compound & space group & system & theory & remark & result \\
\hline
ordered Rb0.5K0.5CdAs & P-3m1 & neutral vacant Rb site, 24-atom supercell, elemental reference states & DFT (LDA) & doubtful: it includes the strain energy of another functional's geometry & formation energy 2.36 eV \\
SrY2Te4 & P2/m & - & DSH & - & calculated widest gap near the Fermi level 1.656 eV; calculated gap between filled and empty levels 1.656 eV \\
(10-11) AlB2-type MgB2 surface & P6/mmm & film 8.5 angstroms in thickness & optB86b-vdW & doubtful: it includes the strain energy of another functional's geometry & surface energy 2.10 J/m2 \\
Ba2Pt3Ga & Pmm2 & Ge substitutional on Ga, 1 out of 4 & hybrid DFT (HSE06) & - & substitution energy 0.01 eV \\